Computed values

| Crystal | Symmetry | System | Theory | Remark | Result |
|---|---|---|---|---|---|
| a free-standing (112) film of 4 cation layers cut from tetragonal (P42/nmc) Hf0.5Zr0.5O2 | - | indexed on a 3.6 × 3.6 × 5.2 Å cell, Hf and Zr in alternate planes, bare | LDA on r2SCAN+rVV10 geometries | not checked against measurements; the film left that phase as it relaxed, and what it became depends on the search | slab energy in excess of the bulk crystal divided by the total area of both surfaces 1.551 J m-2; relative energy with the bulk monoclinic (P21/c) phase set to zero 972.0 meV per cation; absolute value of the vacuum-level discontinuity across the film 0.00 eV |
| alpha-quartz SiO2 | P3221 | Sb on Si's site, net spin 0 μB at charge +1 and 1 μB at charge 0 | r²SCAN | such values missed their lab check | reorganisation energy λ for q = +1, starting at the q = 0 equilibrium geometry 1.88 eV; reorganisation energy λ for q = 0, starting at the q = +1 equilibrium geometry 1.65 eV |